Calculated properties

Ca$_{2}$MoO$_{5}$ (I4mm, tetragonal) / GW (G0W0 from HSE06) / theoretical band gap: 5.29 eV
ZrPtS$_{3}$Se (Cm, monoclinic) / HSE06+D3(BJ) / theoretical band gap: 1.13 eV
Ta$_{4}$Mo$_{2}$C$_{3}$ (P3m1, trigonal), in the Ta$_{4}$Cr$_{2}$C$_{3}$ lattice / LDA / theoretical band gap: 0.00 eV
Zr$_{4}$SnC$_{2}$Se (P-6m2, hexagonal), ε$_{biax}$ = -2.25% in the (0001) plane / HSE03 / theoretical band gap: 0.00 eV
monoclinic CuInCs₄As₂ (C2/m) / r²SCAN / theoretical band gap: 0.00 eV
selenium (C222$_{1}$, orthorhombic), uniaxially strained by -1% along [010] / HSE06+D3(BJ) / theoretical band gap: 1.61 eV [observed: unstrained Se (hexagonal (grey, metallic), P3121): band gap = 1.79 eV (300 K)]
PtNi2Te3Se3 (R3) / rev-vdW-DF2 / theoretical band gap: 0.00 eV
LiCo$_{2}$IO$_{6}$ (R3, rhombohedral), under biaxial strain of +1.5% in the (10-10) plane, other dimensions fixed / HSE06 (remark: doubtful: the k-points may have missed a band edge, or a crossing of bands) / theoretical band gap: 2.02 eV
Ga$_{2}$AlAs$_{2}$P (P3m1, trigonal) / r²SCAN / theoretical band gap: 1.18 eV
MoPt$_{3}$ (Pm-3m, cubic) / HSE12s / theoretical band gap: 0.00 eV
Hg$_{3}$STe$_{2}$ (P3m1, trigonal), in the Cd$_{3}$STe$_{2}$ lattice / GAM / theoretical band gap: 0.00 eV
C$_{11}$H$_{20}$N$_{2}$O$_{3}$ (P1, triclinic), under an applied pressure of 2 GPa / SCAN0 / theoretical band gap: 7.48 eV
LaYO$_{2}$Te (I4mm, tetragonal), under biaxial strain of -2.4% in the (001) plane, other dimensions fixed / mTASK / theoretical band gap: 2.94 eV
Sc$_{2}$Ni$_{2}$S$_{7}$ (Fd-3m, cubic) / MGGAC / theoretical band gap: 0.00 eV
BaSr$_{4}$La$_{4}$ (I4/mmm, tetragonal) / TM / theoretical band gap: 0.00 eV
KBiN$_{2}$ (Fd-3m, cubic) / HSE06 / theoretical band gap: 0.00 eV